{"formula": "nickel manganese chromium selenide (NiMn2Cr2Se6)", "sg": "R-3, no. 148", "xc": "r²SCAN", "stabilisation of the most favourable collinear or non-collinear magnetic structure with respect to FM [meV per magnetic atom]": 75}
{"formula": "yttrium manganese iron oxide (YMnFeO4)", "sg": "C2/m, no. 12", "xc": "r²SCAN", "stabilisation of the most favourable collinear or non-collinear magnetic structure with respect to FM [meV per magnetic atom]": 199}
{"formula": "ZnFe2TcO6", "sg": "R3", "xc": "r²SCAN", "stabilisation of the most favourable collinear or non-collinear magnetic structure with respect to FM [meV per magnetic atom]": 292}
{"formula": "manganese germanide (Mn2Ge)", "sg": "P63/mmc, no. 194", "xc": "LDA", "stabilisation of the most favourable collinear or non-collinear magnetic structure with respect to FM [meV per magnetic atom]": 34}
{"formula": "lithium silver fluoride (Li4Ag2F11)", "sg": "Amm2, no. 38", "xc": "r²SCAN", "stabilisation of the most favourable collinear or non-collinear magnetic structure with respect to FM [meV per magnetic atom]": 32}